Computed values

r2SCAN meta-GGA gives Mo12(CN)N8 (space group Imm2) (no spin) a volumetric mass density of 9.01 g cm⁻³, a cohesive energy per atom of 5.48 eV per atom and a density of states at the Fermi level of 0.424 per eV per atom.
r2SCAN meta-GGA predicts that zirconium tantalum carbide (ZrTa₃C₄) (space group R3̄m, no. 166) has a volumetric mass density of 12.28 g cm⁻³, a cohesive energy per atom of 8.26 eV per atom and a density of states at the Fermi level of 0.276 per eV per atom.
r2SCAN meta-GGA gives scandium nickel phosphide (Sc₂NiP) (space group Amm2, no. 38) a volumetric mass density of 4.47 g cm⁻³, a decomposition energy (negative if stable) of -15 meV/atom, a cohesive energy per atom of 5.12 eV per atom and a density of states at the Fermi level of 0.48 per eV per atom.
r2SCAN meta-GGA predicts that B₄La₂O₉ (space group P1̄, no. 2) has a volumetric mass density of 4.98 g cm⁻³, a decomposition energy (negative if stable) of 5 meV/atom and a cohesive energy per atom of 6.98 eV per atom.
r2SCAN meta-GGA predicts that intermetallic Rh₃₆IrSn₂₃ (space group R3, no. 146) has a volumetric mass density of 10.34 g cm⁻³, a decomposition energy (negative if stable) of 107 meV/atom, a cohesive energy per atom of 4.93 eV per atom and a density of states at the Fermi level of 0.43 per eV per atom.
r²SCAN+rVV10 gives yttrium tungsten nitride (YWN₂) (space group P1̄, no. 2) a volumetric mass density of 10.64 g cm⁻³, a decomposition energy (negative if stable) of 200 meV/atom and a cohesive energy per atom of 6.72 eV per atom.
r2SCAN meta-GGA gives hafnium copper germanide (Hf₃Cu₄Ge₂) (space group P6̄2m, no. 189) a volumetric mass density of 11.24 g cm⁻³, a decomposition energy (negative if stable) of -27 meV/atom, a cohesive energy per atom of 5.21 eV per atom and a density of states at the Fermi level of 0.33 per eV per atom.
r2SCAN meta-GGA gives scandium gallium oxide (ScGaO₃) (space group C2/m, no. 12) a volumetric mass density of 4.59 g cm⁻³, a decomposition energy (negative if stable) of 0 meV/atom and a cohesive energy per atom of 6.05 eV per atom.
r2SCAN meta-GGA predicts that iridium tungsten nitride (Ir₇WN₁₆) (space group P1, no. 1) has a volumetric mass density of 13.10 g cm⁻³, a decomposition energy (negative if stable) of 373 meV/atom and a cohesive energy per atom of 5.29 eV per atom.
r²SCAN+rVV10 gives niobium indium arsenide (NbIn₁₅As₁₆) (space group I4̄3m, no. 217) a volumetric mass density of 5.58 g cm⁻³, a decomposition energy (negative if stable) of 71 meV/atom and a cohesive energy per atom of 3.30 eV per atom.
r2SCAN meta-GGA gives CN₃Sn₄Zr₈ (space group P3̄m1, no. 164) a volumetric mass density of 7.46 g cm⁻³, a decomposition energy (negative if stable) of 42 meV/atom, a cohesive energy per atom of 6.15 eV per atom and a density of states at the Fermi level of 0.39 per eV per atom.
r2SCAN meta-GGA gives intermetallic ZrAl (space group Fm3̄m, no. 225) a volumetric mass density of 4.55 g cm⁻³, a cohesive energy per atom of 4.61 eV per atom and a density of states at the Fermi level of 0.806 per eV per atom. As measured, ZrAl (Cmcm) has a density of 5.022 g/cm³ (X-ray density).